Computed values

TiN (100), bare, reaction [C4H9S]* + WCl5 → Cl* + [C4H9S]WCl4 at a full inhibitor layer of butanethiol (bound by BuSH → C4H9S* + ½ H2; 5.6 per nm²), supercell area 1.78 nm², p_gas = 10 Pa by transition-state theory on rev-vdW-DF2//r²SCAN+rVV10 (remark: not checked against measurements; from a constrained structure, not a true saddle; in the adsorbed product the ligand only bridges to the surface; other bonds change too; the reference layer relaxed to a lower form; the top is only an upper limit; the top may be a constrained point on the way into the layer; with estimated vibrations) => log k_b (base 10, backward reaction, s⁻¹) at 400 °C 1.8
bare W(110) surface, reaction C4H12NSi* → CH3* + C3H9NSi* at a full inhibitor layer of bis(dimethylamino)dimethylsilane (bound by SiMe2(NMe2)2 → SiC4H12N* + C2H6N*; 1.3 per nm²), A = 1.48 nm² per cell by transition-state theory on optB88-vdW//r²SCAN+rVV10 (remark: r2SCAN+rVV10 missed its lab check on layers' densities and losses; the products may lie far above their lowest places; with estimated vibrations) => log k_b (base 10, backward reaction, s⁻¹) at 250 °C 10.5
(0001)-oriented Ru with a (2×2) superstructure of hcp-bound O (one O per four surface Ru atoms), reaction MoCl5 → MoCl4* + Cl* at a full inhibitor layer of aniline (bound by aniline → C6H6N* + ½ H2; 4.0 per nm²), supercell area 1.76 nm², p_gas = 10 Pa by transition-state theory on rev-vdW-DF2//r²SCAN+rVV10 (remark: not checked against measurements; each molecule is taken to wait as the bound ion; from a constrained structure, not a true saddle; the top may be a constrained point on the way into the layer; with estimated vibrations) => log k_b (base 10, backward reaction, s⁻¹) at 400 °C 11.0